Simulation summary

TaWO4 in Cmmm, (100) surface, 7.0 Å film
functional: PBE
remark: doubtful: it includes the strain energy of another functional's geometry
surface energy per unit area: 1.32 J m-2

VTaNbC<sub>3</sub> in Imm2
functional: PET-OMat-S (machine-learned potential)
heat of formation: -0.51 eV/atom

Ge(1 1 0) surface, 10.2-Å-thick slab passivated with hydrogen
functional: r2SCAN
conduction band minimum below the vacuum level: 3.43 eV

Ga<sub>2</sub>PSb in P3m1
functional: PBEsol
lattice parameter along the a axis: 4.067 Å
cell length c: 6.736 Å

W<sub>2</sub>MoN<sub>3</sub> in P-62m
functional: PET-MAD-S 1.6 (machine-learned potential)
K<sub>0</sub>: 325 GPa

GeSe<sub>2</sub>(1 1 0) surface in I-42d, 6.4-Å-thick slab
functional: LDA
remark: doubtful: it includes the strain energy of another functional's geometry
surface energy per unit area: 0.56 J m-2

AlCu in R-3m
functional: LDA
remark: doubtful: it includes the strain energy of another functional's geometry
heat of formation: -0.09 eV/atom
measured: AlCu (C2/m): formation enthalpy = -9.8 kcal/mol, or -0.212 eV/atom (298 K)

Zn<sub>2</sub>Sn<sub>2</sub>As<sub>3</sub>P in C2
functional: r2SCAN
heat of formation: -0.27 eV/atom